DFT results

At the ωB97M-V//r2SCAN+rVV10 level, the ligand transfer F* + SiCl3(CH3) → Cl* + SiFCl2(CH3), which hands Cl to a top Al atom (originally bonded to 2 O and 2 F) on fluorinated α-Al2O3(0001) with 10.2×10¹⁴ F/cm² (lateral cell area of 1.37 nm²) (remark: r2SCAN+rVV10 missed its lab check on barriers; the barrier may be largely the molecule's release from another site; the starting site has a lower form) shows an activation barrier (from the adsorbed state) of 0.60 eV, a transition-state energy (relative to the separated reactants) of 0.04 eV and a reverse barrier (from the adsorbed products) of 0.65 eV. According to r2SCAN+rVV10 on r2SCAN geometries, one impact of a neutral 25 eV Ne atom on bare (0001) surface of α-quartz SiO2, closed by siloxane bridges (incident along the normal, aimed at a point 0.1 Å from the highest Si atom, on a line that passes 1.57 Å from O at the top and 1.51 Å from O 0.1 Å below the top, slab at 0 K, at the moment of the greatest force on the projectile) (remark: not checked against measurements; one trajectory, not a mean) has a potential energy (relative to the slab at rest and the projectile far away) of 18.19 eV. At the HSE06 on r2SCAN geometries level, amorphous GeS2 with one added Al atom (averaged over the lowest-energy site in each cell) (remark: not checked against measurements; a learned potential made the glass; the guest binds to a flaw of the glass in some cells; a charge between them is left out, as it didn't stay on the guest; inside a band) shows a transition level above valence band (+3/+1) of -0.34 eV. At the ωB97M-V with measured sublimation enthalpies and rev-vdW-DF2's formation energy of the solid level, the conversion of Ni(CO)4(g) + Al(CH3)3(g) into NiAl(s) + 4 CO(g) + 3 CH3(g) (remark: this method missed its lab check) shows a reaction enthalpy at 298 K of 4.75 eV. At the PBE0-D3(BJ)/SMD//B3LYP-D4 level, the aqueous hydrolysis of the Si-N bond of Si(OSiH3)2(NH2)-NHSiH3 (SiON cluster model) assisted by NH3 (3 additional explicit water molecules, 1 M etchant, associative mechanism) (remark: this method missed its lab check; the change with temperature is unreliable; probably overstates the barrier, as another protonated group would leave first; ωB97M-V's Si-N barriers are far below those from measured etch rates) shows a log10 of the Eyring rate per bond in s⁻¹ (80 °C, 1 mol/L of etchant) of 4.5. According to rev-vdW-DF2, an ordered monolayer of the phosphonic acid C8H19O3P (R-PO(OH)2 → RPO3H* + ½ H2, R = octyl) on bare WC(0001), ending in W (coverage 3.42 molecules nm⁻², 1 per surface cell) (remark: this kind of calculation missed its lab check; such tilts were far too large) has a tilt of the tails from the surface normal of 53 degrees. At the LDA level, magnesium-doped HfO2, monoclinic P21/c polymorph, 6.25% cation-site substitution, 3.12% of O sites vacant as compensation (epitaxially strained to the (001) plane of the polar phase at -2% biaxial strain, in its own lowest-energy orientation, single Hf30Mg2O62 SQS) (remark: not checked against measurements) shows an energy relative to the polar Pca21 film of -38.4 meV per formula unit. According to HSE06 band edges on the r2SCAN+rVV10 line-up, the TiC(110)/wz-AlN(0001)/TiC(110) stack in short circuit (single-domain model, film thickness of 8 cation planes, TiC (rock salt) epitaxially strained to the film) (remark: this method missed its lab check; an electrode reconstructed; an interface reacted) has an electron barrier (interface that the polarization points away from) of 2.74 eV, an electron barrier (interface that the polarization points toward) of 2.32 eV, a hole barrier (interface that the polarization points away from) of 2.92 eV and a hole barrier (interface that the polarization points toward) of 3.34 eV.